r2SCAN with HSE06 band edges run on barium magnesium fluoride BaMgF4 (Cmc21), point defect Li_Mg finished: emission width at 300 K (electron capture at charge 0) = 1.01 eV
r2SCAN with HSE06 band edges run on SrLaMgTaO6 (Pc), point defect Co_Mg (remark: further charges may be stable) finished: emission width at 300 K (electron capture at charge +2) = 0.55 eV
r2SCAN+rVV10 with HSE06 band edges run on zinc-blende InP (F-43m), point defect B_P (remark: further charges may be stable) finished: emission width at 300 K (hole capture at charge -2) = 0.21 eV
r2SCAN+rVV10 with HSE06 band edges run on cinnabar (HgS) (P3221), O on S's site finished: emission width at 300 K (hole capture at charge -2) = 0.45 eV